Computed values

Task: estimate the r2SCAN+rVV10 result for InTeS (Cmcm).
Answer: R at λ = 450 nm 37 %, R at λ = 550 nm 36 %, R at λ = 633 nm 31 % and R at λ = 650 nm 30 %

Task: estimate the r2SCAN result for tetragonal LaPd₆In (P4/mmm, tetragonal).
Answer: R at λ = 450 nm 52 %, R at λ = 550 nm 56 %, R at λ = 633 nm 55 % and R at λ = 650 nm 55 %